Simulation summary

HSE06 run on Ti4TaN4 in I4/m, (100) surface, 10.0 Å film (remark: doubtful: it includes the strain energy of another functional's geometry) finished: γ_surf = 2.43 J/m2
BEEF-vdW run on (11-20) Gd2CCl surface in R-3m, 7.3 Å film (remark: doubtful: it includes the strain energy of another functional's geometry) finished: γ_surf = 1.06 J/m2
PBEsol run on (100) YGe3 surface in Cmcm, 6.0 Å film finished: γ_surf = 1.34 J/m2
vdW-DF-C09 run on (001) ordered Sc0.75Al0.25N surface in Pmmn, 12.3 Å film (remark: doubtful: it includes the strain energy of another functional's geometry) finished: γ_surf = 3.17 J/m2
HSE06 run on (110) CsCl-type AgLa surface in Pm-3m, 8.0 Å film (remark: doubtful: it includes the strain energy of another functional's geometry) finished: γ_surf = 0.79 J/m2
r2SCAN run on (110) Al2CuPtRu2 surface in P4/mmm, 8.5 Å film finished: γ_surf = 1.89 J/m2
PBEsol run on (010) Cd3Se2Te surface in Fdd2, 13.2 Å film finished: γ_surf = 0.29 J/m2
r2SCAN run on (101) PtV8 surface in I4/mmm, 11.4 Å film finished: γ_surf = 2.85 J/m2
HSEsol run on ScAu in Pm-3m, (110) surface, 4.7 Å film (remark: doubtful: it includes the strain energy of another functional's geometry) finished: γ_surf = 1.32 J/m2
PBEsol run on (111) PtK2 surface in Fm-3m, 8.6 Å film finished: γ_surf = 0.18 J/m2
HSE06 run on (100) SnZr2 surface in Pnma, 11.8 Å film (remark: doubtful: it includes the strain energy of another functional's geometry) finished: γ_surf = 1.75 J/m2
r2SCAN run on (100) SnPdAu2 surface in I-4m2, 4.1 Å film finished: γ_surf = 0.91 J/m2